Simulation summary

* β-carborundum, B-for-Si substitution complexed with a B-for-Si substitution, 3C polytype, charge -1, Cs symmetry, local vibrational mode: the highest of 4, mostly of atoms other than the defect's B and B, in a phonon gap: HSE06 at r²SCAN's lattice (remark: its lab check passed, but had no case like this) harmonic wavenumber 721 cm-1
* elemental silicon (Si), Ga on a lattice site complexed with an interstitial Cr atom, charge +1, spin 2, about Cs symmetry, nucleus: Cr with 1 Ga at 2.46 Å and 9 Si at 2.52 to 2.82 Å, part of the defect and with the most spin: PBEsol on HSE06 geometries (remark: not checked against measurements) quadrupole coupling eQVzz/h of ⁵³Cr 9.35 MHz
* Si-O bond breaking in SiH(CH$_3$)$_2$-OSiH$_3$ by water attack in aqueous solution, as a cluster model of a silylated oxide or low-k film, direct pathway with no adduct intermediate, in pure water, 3 extra water molecules treated explicitly: B3LYP-D4/C-PCM (remark: this method missed its lab check) Gibbs energy rise at 25 °C (between the two points that set ωB97M-V's barrier) 128.7 kJ/mol
* clean monoclinic HfO$_2$(001) surface, surface Hf atom (bonded to 5 O, and to 2 F of the adsorbate; 1.1 Å below the adsorbate-free surface's top heavy atom) beside reacted NF3 (split into N (on O) and 3 × F (on Hf)), 0.95 nm⁻² coverage: r²SCAN on r²SCAN+rVV10 geometries (remark: the surface is metastable, as it has a lower form; other products may be lower) Bader charge of Hf (ground state) 2.69 e, Bader charge of Hf (with the core hole, counting its charge) 2.85 e
* (101) surface of α-cristobalite SiO$_2$ with 4.9 Q³ silanols/nm², band of the antisymmetric deformation of CH3 bonded to In (4 modes per cell) at the reacting site after the step O-SiMe3* + InMe3 → O-InMe2* + SiMe4 (earlier: SiMe3(NMe2) binds at O-H and loses NMe2 as HNMe2), cell covering 1.6 square nanometres: rev-vdW-DF2 (remark: such values missed their lab check in r2SCAN+rVV10; the product may have lower forms) harmonic wavenumber (intensity-weighted mean) 1404 cm-1
* alpha-Al2O3 (R-3c), As on Al's site, net spin 1 μB at charge -3 and 0 μB at charge -4, in a metastable form at charge -3: HSE06 (remark: one charge is never the lowest (negative U); an unsure charge correction; the carrier changes its orbital on the way; such barriers missed their lab check, and real ones can be far lower) classical capture barrier from the configuration-coordinate curves (electron capture at charge -3) 0.04 eV, Marcus capture barrier (electron capture at charge -3) 0.01 eV
* gaseous CH2F2, name: difluoromethane: G0W0@ωB97X-D3(BJ)//ωB97X-D3(BJ) binding energy of occupied level 1 (counted from the highest, with levels of like energy grouped) 13.5 eV, binding energy of occupied level 2 (counted from the highest, with levels of like energy grouped) 15.2 eV, binding energy of occupied level 3 (counted from the highest, with levels of like energy grouped) 15.5 eV, binding energy of occupied level 4 (counted from the highest, with levels of like energy grouped) 15.9 eV, binding energy of occupied level 5 (counted from the highest, with levels of like energy grouped) 19.0 eV, binding energy of occupied level 6 (counted from the highest, with levels of like energy grouped) 19.2 eV
* cubic diamond (carbon), Sr on a lattice site, charge state +1, 3 unpaired electrons, free-carrier scattering neglected, defect concentration 1 × 10²⁰ cm⁻³, T = 300 K, RTA: PBEsol (partly with r²SCAN force constants) + T-matrix and Boltzmann transport (remark: the same calculation in r2SCAN missed its lab check on dopants that give free carriers; leaves out scattering by the defect's spin or reorientation; from a small supercell, whose images affect the defect strongly) phonon frequency (below which 50% of the heat is carried) 11 THz, phonon mean free path (below which 50% of the heat is carried) 130 nm
* aluminium nitride (AlN), S-for-N substitution complexed with a Ti-for-Al substitution, charge 0, spin 1, about C3v symmetry, nucleus: N with 3 Al at 1.84 to 1.86 Å and 1 Ti at 2.04 Å, 2.04 Å from the atom with the most spin, mean of 3 alike: DD-PBE0 on HSE06 geometries isotropic ¹⁴N hyperfine coupling a -1.77 MHz, axial ¹⁴N hyperfine coupling b (A∥ = a + 2b) 0.84 MHz, quadrupole coupling eQVzz/h of ¹⁴N -0.89 MHz, net spin on the atom (in its Voronoi cell) 0.040 electrons
* hydroxylated rutile SnO2(110), with 4.7 terminal OH and 4.7 bridging OH per nm², reaction O-ZnEt* + H2O → O-Zn(OH)* + C2H6 (co-reactant's ligand exchange; following O-H* + ZnEt2 → O-ZnEt* + C2H6; the grafted Zn is bonded to one O and one OH of the surface), 1.29 nm² cell: transition-state theory on HSE06-D3(BJ)//r²SCAN+rVV10 (remark: r2SCAN+rVV10 missed its lab check on barriers; a lower path may exist; sensitive to the slab's thickness) log10 of the rate of crossing the barrier in s⁻¹ (from the gas at 1 Torr, per free site, 100 °C) -2.0, log10 of the rate of crossing the barrier in s⁻¹ (from the gas at 1 Torr, per free site, 200 °C) -1.3, log10 of the rate of crossing the barrier in s⁻¹ (from the gas at 1 Torr, per free site, 300 °C) -0.9, log10 of the rate of crossing the barrier in s⁻¹ (from the gas at 1 Torr, per free site, 400 °C) -0.6, log10 of the rate constant of crossing the barrier in s⁻¹ (from the adsorbed state, 100 °C) -1.4, log10 of the rate constant of crossing the barrier in s⁻¹ (from the adsorbed state, 200 °C) 1.6
* amorphous ternary oxide containing indium and gallium in a mole ratio of 1 to 5, O atom (bonded to 3 Ga; 3.23 Å from the defect) at an O vacancy (charge +2; the missing O was bonded to 1 In and 2 Ga; nearest metals Ga at 1.9 Å, In at 2.2 Å, Ga at 2.3 Å, Ga at 3.2 Å and Ga at 3.3 Å): r2SCAN (remark: such values missed their lab check; a learned potential made the glass) quadrupole coupling C_Q of ¹⁷O 4.58 MHz, field-gradient asymmetry η 0.59
* adlayer of Al(CH$_3$) on the Al-terminated (10$\bar{1}$1) surface of Ni$_2$Al$_3$, 1.21 nm² of surface per periodic cell: rev-vdW-DF2 (remark: not checked against measurements) mean formation energy per adsorbate (0.8 per nm², against Al(s), CH4(g) and H2(g)) -0.04 eV, mean formation energy per adsorbate (4.1 per nm², against Al(s), CH4(g) and H2(g)) -0.02 eV, mean formation energy per adsorbate (5.8 per nm², against Al(s), CH4(g) and H2(g)) -0.05 eV, mean formation energy per adsorbate (8.3 per nm², against Al(s), CH4(g) and H2(g)) 0.01 eV, mean formation energy per adsorbate (9.1 per nm², against Al(s), CH4(g) and H2(g)) 0.19 eV, mean formation energy per adsorbate (9.9 per nm², against Al(s), CH4(g) and H2(g)) 0.35 eV
* reaction H$_2$O$_2$ + Zr(OH)(OSiH$_3$)$_3$ → Zr(OH)(OOH)(OSiH$_3$)$_2$ + SiH$_3$(OH) in aqueous solution, pure water as a continuum only, non-dissociated solutes at 1 mol/L: ωB97M-V/SMD//B3LYP-D4 (remark: checked against only a few measurements) Gibbs energy of reaction at 25 °C 13.3 kJ/mol, electronic energy of reaction 10.5 kJ/mol
* amorphous mixed oxide of indium, gallium and zinc in the atomic proportions 4:1:1, In atom (with a share of the trapped electrons; neighbours O at 2.09, 2.11 and 2.15 Å; nearest metal In at 2.85 Å; 3.78 Å from the defect) at interstitial H (charge -1; as a hydroxyl; nearest metals Ga at 2.4 Å, In at 2.7 Å, In at 2.7 Å, In at 2.9 Å and In at 3.1 Å): LAK ΔSCF on r²SCAN geometries (remark: not checked against measurements; a learned potential made the glass; metals trap two of the electrons, and in HSE06 such forms are almost never as stable as charge +1; includes a lasting rearrangement of the glass; without the cell's charged background, about 0.2 eV higher per unit of positive charge) core-level In 3d binding-energy shift (relative to its element's mean in the defect-free film) 0.44 eV
* RuAl (Pm-3m), Ti-H pair (Ti on Al's site and interstitial H), CsCl type structure, 108-site supercell: PBEsol on rescaled r²SCAN geometries (remark: not checked against measurements; only an order of magnitude, with no vibrational entropy) log10 of the equilibrium pairing constant (the pairs' concentration over the product of the lone atoms', all per host atom, in dilute solution at 100 °C) 2.6, log10 of the equilibrium pairing constant (the pairs' concentration over the product of the lone atoms', all per host atom, in dilute solution at 400 °C) 1.7
* amorphous mixed oxide of indium, gallium and zinc in the atomic proportions 1:4:1, O atom (bonded to 3 Ga; 3.65 Å from the defect) (the higher in shift of 2 such) at an O vacancy holding two H (charge +2; as one H on metal and a hydroxyl; the missing O was bonded to 2 Ga and 1 Zn; nearest metals Ga at 1.9 Å, Ga at 2.2 Å, Zn at 2.6 Å, Ga at 3.0 Å and Ga at 3.6 Å): r2SCAN (remark: not checked against measurements; a learned potential made the glass; without the cell's charged background, about 0.2 eV higher per unit of positive charge; with the core hole its sign may differ) initial-state O 1s binding-energy shift (relative to its element's mean in the defect-free film) 0.73 eV, initial-state O 1s binding-energy shift (relative to the same atom without the defect) 0.17 eV